Relaxed structures from a DFT study of the Al vacancy at the As core of the 30° Shockley partial in AlAs (F-43m)

They can include metastable forms and reference structures, such as a clean host or a free molecule. Learned potentials proposed many of the starting structures, and made any amorphous part.

The defect in the dipole's cell (Al287As288, charge -1), relaxed in r2SCAN:
575
Lattice="21.4726 -19.6914 0.9582 20.3661 19.6914 -0.876 0 0 16.0645" pbc="T T T"
As 12.521 9.448 -0.378
Al 14.855 10.247 -0.255
Al 28.763 10.221 -0.308
As 17.201 6.134 -0.207
As 24.179 6.121 -0.177
Al 19.528 6.944 -0.175
Al 26.493 6.934 -0.231
As 19.505 9.402 -0.188
As 26.457 9.386 -0.233
Al 21.827 10.214 -0.182
As 14.886 12.708 -0.229
Al 17.22 13.519 -0.155
Al 24.147 13.483 -0.176
Al 24.248 3.667 -0.121
As 21.831 12.672 -0.146
As 24.171 15.939 -0.094
As 17.294 15.978 -0.067
Al 19.633 16.809 -0.05
As 12.793 -0.468 0.067
Al 26.903 -2.86 0.221
Al 12.927 -2.947 0.258
As 29.342 -6.938 0.381
As 31.696 -3.587 0.368
Al 10.701 -6.27 0.474
Al 31.672 -6.071 0.472
As 10.681 -3.849 0.492
As 8.381 -7.036 0.601
Al 6.121 -2.97 0.723
Al 34.056 -2.813 0.824
As 6.455 -0.517 0.811
Al 4.148 0.461 0.796
As 41.326 -0.421 1.044
Al 39.02 0.412 1.122
As 34.228 -0.37 1.224
As 4.325 2.895 1.192
Al 6.69 3.744 1.224
As 6.661 6.2 1.403
Al 34.554 3.75 1.475
As 34.587 6.201 1.513
As 32.246 3.017 1.633
Al 9.003 6.968 1.552
Al 11.349 10.287 1.608
As 11.405 2.848 1.659
As 13.7 6.148 1.708
Al 29.955 6.996 1.659
As 29.935 9.439 1.68
Al 13.724 3.686 1.789
Al 27.722 3.674 1.827
As 20.695 6.124 1.84
As 27.66 6.133 1.77
Al 23.015 6.937 1.831
Al 16.03 6.958 1.79
As 16.021 9.42 1.765
As 22.983 9.392 1.822
Al 18.349 10.233 1.819
Al 25.3 10.201 1.784
As 25.288 12.652 1.82
As 30.084 -0.425 1.915
As 18.434 2.857 1.885
As 25.415 2.853 1.891
Al 20.758 3.668 1.898
As 18.37 12.694 1.855
Al 20.695 13.516 1.871
Al 23.085 16.816 1.926
As 9.53 -0.651 2.031
As 23.242 -0.424 2.031
Al 18.553 0.403 2.025
Al 25.552 0.398 2
As 20.759 15.978 1.956
As 16.229 -0.417 2.056
Al 11.678 0.437 2.063
As 18.786 -16.815 2.205
Al 21.109 -15.996 2.162
As 21.158 -13.532 2.247
Al 21.132 -6.152 2.249
As 21.066 -3.694 2.175
Al 16.395 -2.875 2.194
Al 23.385 -2.878 2.179
Al 16.532 -12.691 2.309
Al 23.486 -12.718 2.251
As 23.496 -10.251 2.284
As 16.528 -10.234 2.335
Al 18.843 -9.424 2.287
Al 25.821 -9.427 2.328
As 18.814 -6.964 2.267
As 25.808 -6.964 2.297
Al 14.154 -6.16 2.347
As 14.092 -3.696 2.288
As 28.095 -3.682 2.269
Al 30.422 -2.826 2.305
Al 32.223 0.665 2.3
Al 28.138 -6.14 2.365
As 30.501 -10.246 2.472
Al 11.884 -9.446 2.466
As 11.855 -6.995 2.495
As 32.845 -6.927 2.512
Al 9.546 -3.042 2.505
Al 7.233 -6.244 2.634
Al 35.19 -6.147 2.726
As 7.245 -3.809 2.703
As 35.252 -3.687 2.813
Al 37.61 -2.879 2.905
As 3.005 -0.409 2.856
Al 7.498 0.418 2.89
Al 0.665 0.41 2.977
As 37.844 -0.424 3.104
Al 35.54 0.379 3.211
As 7.801 2.854 3.294
As 35.68 2.862 3.443
Al 33.433 6.997 3.542
Al 10.163 3.599 3.616
As 10.175 6.09 3.592
As 12.512 9.428 3.639
Al 31.149 3.816 3.675
As 31.105 6.248 3.663
Al 12.5 6.95 3.693
Al 28.778 10.222 3.708
As 14.929 2.861 3.826
As 28.889 2.856 3.823
As 17.205 6.135 3.81
As 24.184 6.126 3.837
Al 19.531 6.947 3.843
Al 26.498 6.945 3.782
As 19.511 9.406 3.828
As 26.466 9.399 3.782
Al 14.846 10.242 3.762
Al 21.833 10.223 3.834
As 14.872 12.708 3.789
Al 24.16 13.503 3.841
As 21.935 2.853 3.914
Al 17.259 3.677 3.878
Al 24.247 3.669 3.891
As 21.843 12.683 3.87
Al 17.207 13.518 3.864
As 24.21 15.967 3.916
As 19.759 -0.421 4.028
As 26.685 -0.421 4.041
Al 22.067 0.398 4.02
Al 28.992 0.38 3.96
As 17.271 15.979 3.958
Al 19.606 16.811 3.972
Al 15.055 0.411 4.064
As 22.265 -16.818 4.162
Al 17.62 -15.995 4.227
Al 24.6 -15.999 4.158
As 17.58 -3.693 4.2
As 24.566 -3.695 4.211
Al 19.89 -2.876 4.17
Al 26.891 -2.867 4.244
As 12.731 -0.426 4.159
As 17.675 -13.528 4.301
As 24.644 -13.53 4.264
Al 19.994 -12.711 4.261
Al 26.966 -12.683 4.346
As 20.001 -10.246 4.292
Al 22.324 -9.432 4.287
As 15.337 -6.97 4.339
As 22.301 -6.969 4.266
Al 17.647 -6.152 4.274
Al 24.626 -6.152 4.291
Al 12.935 -2.883 4.305
As 13.062 -10.25 4.444
As 26.993 -10.218 4.359
Al 15.368 -9.426 4.353
As 29.345 -6.93 4.4
As 31.711 -3.577 4.38
Al 29.33 -9.406 4.454
Al 10.689 -6.179 4.519
Al 31.677 -6.065 4.486
As 8.395 -7.025 4.625
As 10.652 -3.707 4.569
Al 6.166 -2.914 4.737
Al 34.094 -2.842 4.826
As 6.393 -0.447 4.894
Al 4.089 0.415 4.94
Al 32.293 0.664 4.89
As 41.281 -0.416 5.048
Al 38.971 0.412 5.142
As 4.274 2.873 5.219
As 34.439 -0.436 5.256
Al 6.619 3.691 5.293
As 6.66 6.157 5.396
Al 34.578 3.757 5.477
As 34.595 6.208 5.535
Al 8.999 6.949 5.563
Al 11.343 10.279 5.622
As 11.387 2.793 5.704
As 32.289 2.995 5.654
As 13.688 6.126 5.726
Al 29.951 7.001 5.689
As 29.938 9.439 5.702
Al 13.725 3.659 5.805
Al 27.712 3.678 5.816
As 27.657 6.136 5.783
Al 16.022 6.948 5.803
Al 23.022 6.941 5.845
As 16.015 9.411 5.778
As 22.988 9.397 5.838
Al 18.345 10.226 5.833
Al 25.304 10.206 5.8
As 25.29 12.659 5.837
As 18.454 2.862 5.899
As 25.406 2.854 5.903
Al 20.772 3.675 5.914
As 20.704 6.131 5.856
As 18.365 12.686 5.867
Al 20.688 13.509 5.884
Al 23.065 16.806 5.938
As 16.315 -0.421 6.033
As 30.278 -0.36 5.958
Al 18.609 0.408 6.024
Al 25.518 0.398 6.027
As 20.745 15.968 5.963
As 23.216 -0.426 6.052
As 18.769 -16.815 6.22
Al 21.093 -15.993 6.178
As 21.058 -3.693 6.195
Al 16.424 -2.877 6.206
Al 23.377 -2.878 6.198
Al 11.634 0.386 6.244
As 21.15 -13.529 6.261
Al 16.537 -12.686 6.325
Al 23.475 -12.708 6.27
As 23.494 -10.242 6.3
Al 18.843 -9.422 6.306
As 18.809 -6.962 6.289
As 25.814 -6.95 6.317
Al 21.128 -6.152 6.268
As 14.131 -3.715 6.287
As 28.12 -3.659 6.283
Al 30.452 -2.789 6.318
As 16.527 -10.228 6.357
Al 25.819 -9.413 6.354
Al 14.176 -6.173 6.356
Al 28.147 -6.123 6.383
As 30.495 -10.263 6.483
Al 11.894 -9.467 6.463
As 11.883 -7.026 6.472
As 32.838 -6.933 6.528
Al 7.234 -6.232 6.649
As 7.226 -3.789 6.731
Al 9.527 -3.023 6.672
Al 35.182 -6.149 6.752
As 35.235 -3.687 6.854
Al 37.59 -2.871 6.933
As 2.868 -0.42 6.91
Al 0.582 0.417 6.997
Al 7.359 0.443 6.997
As 37.805 -0.412 7.157
As 9.532 -0.611 7.256
Al 35.497 0.437 7.296
As 7.773 2.866 7.328
As 35.68 2.897 7.472
Al 10.151 3.618 7.629
As 10.167 6.1 7.609
Al 33.428 7.007 7.565
Al 31.128 3.752 7.667
As 31.115 6.202 7.671
Al 12.498 6.951 7.706
As 12.509 9.428 7.654
Al 28.769 10.221 7.72
As 14.959 2.865 7.837
As 28.855 2.881 7.829
As 17.212 6.144 7.824
Al 26.497 6.938 7.8
As 19.51 9.409 7.844
As 26.463 9.391 7.797
Al 14.845 10.236 7.776
Al 21.832 10.221 7.85
As 14.876 12.699 7.802
Al 29.025 0.432 7.911
As 21.939 2.854 7.935
Al 17.278 3.69 7.888
Al 24.252 3.671 7.91
As 24.183 6.126 7.855
Al 19.537 6.952 7.857
As 21.832 12.678 7.885
Al 17.209 13.514 7.877
Al 24.148 13.495 7.856
As 24.169 15.949 7.93
As 26.718 -0.41 8.028
Al 15.224 0.422 8.045
As 17.277 15.973 7.966
Al 19.611 16.809 7.989
As 12.985 -0.463 8.12
As 19.755 -0.418 8.062
Al 22.063 0.398 8.051
As 22.239 -16.813 8.179
Al 24.573 -15.988 8.19
As 17.573 -3.69 8.233
As 24.573 -3.686 8.224
Al 19.887 -2.874 8.195
Al 17.628 -15.989 8.252
As 17.678 -13.524 8.32
As 24.634 -13.525 8.279
Al 19.996 -12.709 8.282
As 20.004 -10.245 8.309
Al 22.326 -9.43 8.307
As 22.304 -6.967 8.282
Al 17.64 -6.15 8.299
Al 24.628 -6.145 8.309
Al 12.995 -2.927 8.314
Al 26.9 -2.859 8.253
Al 26.969 -12.715 8.359
As 26.994 -10.243 8.369
Al 15.359 -9.422 8.377
As 15.326 -6.963 8.373
As 29.339 -6.942 8.415
As 31.696 -3.589 8.401
As 13.043 -10.227 8.481
Al 29.327 -9.419 8.469
Al 10.737 -6.307 8.52
Al 31.67 -6.074 8.504
As 10.766 -3.896 8.548
As 8.402 -7.035 8.628
Al 6.104 -2.909 8.75
Al 34.056 -2.813 8.857
As 6.159 -0.442 8.901
Al 3.923 0.428 8.987
As 41.299 -0.422 9.1
Al 39.002 0.411 9.161
As 4.245 2.877 9.24
As 34.234 -0.37 9.253
Al 6.606 3.672 9.35
As 6.653 6.143 9.421
Al 34.556 3.748 9.51
As 34.59 6.199 9.551
Al 8.991 6.943 9.589
Al 11.341 10.274 9.639
As 11.432 2.841 9.684
As 32.247 3.017 9.667
As 13.701 6.149 9.737
Al 29.957 7 9.691
As 29.938 9.444 9.712
As 9.572 -0.607 9.792
Al 13.753 3.692 9.805
As 27.663 6.137 9.802
Al 16.032 6.961 9.818
As 16.018 9.42 9.796
Al 18.347 10.231 9.85
Al 25.305 10.209 9.814
As 25.295 12.659 9.844
As 30.084 -0.425 9.947
As 18.45 2.863 9.919
As 25.416 2.856 9.924
Al 20.77 3.676 9.932
Al 27.723 3.677 9.859
As 20.703 6.131 9.872
Al 23.022 6.943 9.863
As 22.989 9.397 9.853
As 18.363 12.69 9.886
Al 20.688 13.51 9.903
Al 11.754 0.424 10.015
Al 25.553 0.4 10.034
As 20.74 15.968 9.984
Al 23.061 16.807 9.964
As 16.316 -0.417 10.095
As 23.243 -0.42 10.068
Al 18.613 0.411 10.069
As 18.776 -16.816 10.241
Al 21.096 -15.991 10.209
As 21.068 -3.692 10.211
Al 16.413 -2.875 10.245
Al 23.387 -2.874 10.214
As 21.152 -13.528 10.283
Al 16.533 -12.691 10.343
Al 23.479 -12.716 10.299
As 23.493 -10.25 10.319
Al 18.845 -9.425 10.321
As 18.815 -6.965 10.303
As 25.807 -6.965 10.33
Al 21.133 -6.151 10.284
As 28.094 -3.683 10.301
Al 30.421 -2.827 10.337
Al 32.225 0.663 10.33
As 16.529 -10.234 10.37
Al 25.819 -9.429 10.367
Al 14.158 -6.158 10.393
Al 28.136 -6.141 10.398
As 14.107 -3.697 10.358
As 30.492 -10.268 10.501
Al 11.882 -9.427 10.519
As 32.839 -6.937 10.544
Al 9.552 -2.997 10.477
As 11.852 -6.971 10.576
Al 7.238 -6.221 10.642
As 7.254 -3.788 10.692
Al 35.184 -6.153 10.759
As 35.246 -3.692 10.847
Al 37.604 -2.882 10.943
Al 7.45 0.343 10.863
As 2.888 -0.428 11.021
As 37.838 -0.428 11.148
Al 0.6 0.414 11.068
Al 35.536 0.375 11.249
As 7.795 2.79 11.339
As 35.678 2.858 11.478
Al 10.134 3.598 11.605
As 10.169 6.086 11.624
Al 33.432 7.001 11.578
Al 31.149 3.819 11.707
As 31.105 6.252 11.696
Al 12.495 6.948 11.719
As 12.509 9.426 11.671
Al 28.78 10.239 11.732
As 17.207 6.139 11.84
Al 26.501 6.951 11.813
As 26.469 9.405 11.812
Al 14.844 10.24 11.793
As 14.87 12.705 11.822
As 14.933 2.873 11.859
As 21.938 2.855 11.95
As 28.889 2.858 11.856
Al 17.268 3.683 11.908
Al 24.25 3.672 11.924
As 24.187 6.129 11.869
Al 19.533 6.948 11.873
As 19.51 9.405 11.859
Al 21.831 10.219 11.864
As 21.841 12.676 11.897
Al 17.206 13.515 11.898
Al 24.158 13.497 11.867
As 24.211 15.949 11.926
Al 28.992 0.381 11.993
As 17.271 15.975 11.993
Al 19.608 16.805 12.01
As 12.798 -0.427 12.104
As 19.773 -0.42 12.085
As 26.685 -0.42 12.074
Al 15.125 0.427 12.061
Al 22.077 0.4 12.066
As 22.252 -16.814 12.206
Al 24.597 -16.006 12.239
As 17.59 -3.696 12.246
As 24.567 -3.694 12.244
Al 19.899 -2.876 12.21
Al 17.617 -15.996 12.265
As 17.676 -13.529 12.336
As 24.642 -13.536 12.307
Al 19.994 -12.711 12.3
As 20.002 -10.246 12.327
Al 22.325 -9.431 12.324
As 22.302 -6.969 12.3
Al 17.65 -6.155 12.313
Al 24.627 -6.152 12.324
Al 26.892 -2.867 12.277
Al 26.975 -12.716 12.389
As 26.997 -10.242 12.385
Al 15.37 -9.426 12.39
As 15.34 -6.971 12.381
As 29.343 -6.937 12.429
As 31.709 -3.581 12.412
Al 12.887 -2.893 12.353
As 13.062 -10.245 12.487
Al 29.328 -9.416 12.486
Al 31.674 -6.069 12.518
As 8.387 -7.005 12.643
Al 10.647 -6.063 12.569
As 10.546 -3.545 12.66
Al 6.152 -2.857 12.705
Al 34.091 -2.845 12.861
Al 32.292 0.663 12.921
As 6.611 -0.494 12.991
Al 4.295 0.348 12.96
As 41.251 -0.423 13.128
Al 38.953 0.413 13.198
As 4.332 2.833 13.246
As 34.435 -0.438 13.292
Al 6.695 3.622 13.437
As 6.673 6.12 13.426
Al 34.577 3.754 13.51
As 34.596 6.204 13.566
Al 8.994 6.946 13.607
As 11.339 2.884 13.747
As 32.288 2.994 13.686
Al 29.949 7.01 13.72
As 29.931 9.452 13.732
Al 11.343 10.281 13.655
Al 13.725 3.687 13.835
Al 27.713 3.681 13.848
As 13.688 6.146 13.757
As 27.656 6.14 13.815
Al 16.027 6.952 13.834
As 16.018 9.414 13.81
Al 25.291 10.186 13.832
As 18.444 2.857 13.934
As 25.407 2.855 13.937
Al 20.765 3.669 13.948
As 20.696 6.123 13.888
Al 23.015 6.931 13.878
As 22.976 9.382 13.869
Al 18.348 10.227 13.864
As 25.265 12.628 13.866
As 18.371 12.688 13.899
Al 20.697 13.509 13.913
As 30.278 -0.361 13.99
As 20.769 15.969 13.992
Al 23.1 16.801 13.957
As 16.281 -0.421 14.081
As 23.22 -0.426 14.095
Al 18.59 0.405 14.069
Al 25.521 0.399 14.064
Al 11.919 0.576 14.107
Al 21.094 -15.994 14.221
As 21.064 -3.694 14.232
Al 16.411 -2.879 14.237
Al 23.382 -2.878 14.233
As 18.767 -16.815 14.258
As 21.153 -13.529 14.299
Al 23.481 -12.711 14.312
As 23.497 -10.244 14.334
Al 18.845 -9.424 14.34
As 18.814 -6.964 14.324
As 25.817 -6.955 14.345
Al 21.131 -6.153 14.302
As 14.11 -3.71 14.319
As 28.12 -3.661 14.314
Al 30.452 -2.79 14.349
Al 16.537 -12.688 14.359
As 16.53 -10.231 14.39
Al 25.824 -9.421 14.38
Al 14.162 -6.17 14.388
Al 28.148 -6.126 14.413
As 30.497 -10.264 14.513
Al 11.88 -9.437 14.489
As 11.855 -6.985 14.493
As 32.839 -6.932 14.56
Al 7.205 -6.27 14.673
As 7.113 -3.86 14.723
Al 35.183 -6.148 14.785
Al 9.287 -2.836 14.837
As 35.237 -3.687 14.888
As 2.953 -0.426 14.903
Al 37.593 -2.873 14.969
Al 0.649 0.415 15.022
As 37.792 -0.415 15.204
Al 35.488 0.437 15.335
As 7.814 2.752 15.424
As 35.679 2.897 15.505
As 10.194 6.138 15.645
Al 33.426 7.007 15.588
As 8.74 -0.452 15.714
Al 10.039 3.663 15.704
Al 31.126 3.753 15.698
As 31.113 6.204 15.701
Al 12.507 6.976 15.746
Al 29.027 0.432 15.943
As 14.924 2.858 15.873
As 28.855 2.881 15.861
Al 17.258 3.676 15.921
As 21.933 2.85 15.968
As 19.737 -0.421 16.102
As 26.722 -0.411 16.061
Al 15.112 0.407 16.064
Al 22.051 0.395 16.087
As 22.272 -16.815 16.206
Al 24.621 -16.012 16.201
Al 19.882 -2.876 16.225
Al 17.626 -15.989 16.286
As 24.654 -13.539 16.307
Al 19.997 -12.71 16.315
As 20.007 -10.246 16.343
Al 22.329 -9.43 16.339
As 22.308 -6.967 16.315
Al 17.638 -6.151 16.328
Al 24.632 -6.148 16.338
As 17.568 -3.69 16.259
As 24.577 -3.689 16.257
As 17.679 -13.524 16.353
Al 26.989 -12.714 16.378
As 26.999 -10.241 16.396
Al 15.358 -9.423 16.405
As 15.324 -6.964 16.397
As 13.041 -10.227 16.493
Al 29.33 -9.416 16.498
